| crystal | symmetry | case | method | remark | result | experiment |
|---|---|---|---|---|---|---|
| Mo2RhNi | Pmmn | - | rSCAN | - | reflectance at 589 nm 61.94 %; refractive index at 589 nm 4.314; extinction coefficient at 589 nm 4.136; refractive index at 193 nm 1.011; extinction coefficient at 193 nm 2.738 | - |
| FeRuSi4 | Pmma | 2/2 superlattice | r2SCAN meta-GGA | - | reflectance at 589 nm 41.42 %; refractive index at 589 nm 3.951; extinction coefficient at 589 nm 1.570; refractive index at 193 nm 2.763; extinction coefficient at 193 nm 2.827 | - |
| AgCuCdSnSe2S2 | P-4 | 2/2 superlattice | DFT (PBEsol) | - | reflectance at 589 nm 22.34 %; refractive index at 589 nm 2.548; extinction coefficient at 589 nm 0.731; refractive index at 193 nm 1.937; extinction coefficient at 193 nm 1.953 | - |
| NbRuCo | P63/mmc | - | DFT (PBEsol) | - | reflectance at 589 nm 65.02 %; refractive index at 589 nm 5.303; extinction coefficient at 589 nm 4.572; refractive index at 193 nm 1.042; extinction coefficient at 193 nm 2.953 | - |
| HfRhPdAg | Pmmm | - | SOGGA | - | reflectance at 589 nm 59.29 %; refractive index at 589 nm 5.781; extinction coefficient at 589 nm 3.289; refractive index at 193 nm 1.242; extinction coefficient at 193 nm 2.046 | - |
| Zr2Ti2Mn3Rh | P4mm | 2/2 superlattice | r2SCAN meta-GGA | doubtful | reflectance at 589 nm 51.62 %; refractive index at 193 nm 1.145; extinction coefficient at 193 nm 2.218 | - |
| W3Pb | Pm-3n | - | WC | - | reflectance at 589 nm 56.77 %; refractive index at 589 nm 4.639; extinction coefficient at 589 nm 3.335; refractive index at 193 nm 2.173; extinction coefficient at 193 nm 2.567 | - |
| cubic TiS2 | - | - | DFT (PBEsol) | - | reflectance at 589 nm 40.22 %; refractive index at 589 nm 2.253; extinction coefficient at 589 nm 2.120; refractive index at 193 nm 1.089; extinction coefficient at 193 nm 1.903 | TiS2 (P-3m1): refractive index = 3.79 (at 589 nm, only one index listed) |
| RuIrNi4Al2C | P4mm | 1/1 superlattice | TPSS | - | reflectance at 589 nm 57.04 %; refractive index at 589 nm 2.701; extinction coefficient at 589 nm 3.384; refractive index at 193 nm 2.135; extinction coefficient at 193 nm 1.919 | - |
| LiNbO3-type ZnGeO3 | R3c | - | HSE06+BSE | - | reflectance at 589 nm 12.05 %; refractive index at 589 nm 2.063 | - |
| Mg4ZnHgAs4 | P3m1 | 1/1 superlattice | DFT-LDA | - | reflectance at 589 nm 45.40 %; refractive index at 589 nm 4.510; extinction coefficient at 589 nm 1.638; refractive index at 193 nm 0.869; extinction coefficient at 193 nm 2.341 | - |
| LaYAl2O6 | P4/mmm | 1 + 1 superlattice | GW (G0W0@HSE06) | - | reflectance at 589 nm 10.81 %; refractive index at 589 nm 1.980; extinction coefficient at 589 nm 0.000 | - |